Task: estimate the r2SCAN+U result for orthorhombic Mn5Ba6O16(010) surface in Cmce (outermost layer BaO (out of BaMnO), subsurface MnO, 2 O, BaO, Mn (out of BaMnO) and BaO, from the bulk band edges).
Answer: ionization potential 3.93 eV

Task: estimate the r²SCAN result for orthorhombic MgSiN2(010) surface (outermost layer N, subsurface MgSi, from the bulk band edges).
Answer: ionization potential 5.84 eV

Task: estimate the r²SCAN result for the (111) surface of Au2O3 in Fdd2 (ending in O over Au, from the bulk band edges).
Answer: ionization potential 7.09 eV

Q: What does HSE give for tetragonal Al2AsP(001) surface in I-42d (outermost layer half a plane of Al, subsurface AsP, from the bulk band edges)?
A: The ionization potential is 5.85 eV.

Q: What does r2SCAN+U give for calcite-type NiCO3(01-18) surface (outermost layer O, subsurface NiCO, from the bulk band edges)?
A: The ionization potential is 7.28 eV.

Q: What does HSE give for rhombohedral BiCr3B4O12(01-12) surface in R32 (outermost layer O, subsurface CrBO (out of BiCrB2O2), O and O, from the bulk band edges)?
A: The ionization potential is 6.89 eV.

Q: What does HSE give for orthorhombic MgSr3Ge2(011) surface in Ibam (outermost layer Ge, subsurface Sr, from the bulk band edges)?
A: The ionization potential is 3.62 eV.

Task: estimate the HSE result for orthorhombic Zr2CuLaN4(001) surface in Cmcm (outermost layer half a plane of LaCuN, subsurface N, from the bulk band edges).
Answer: ionization potential 3.51 eV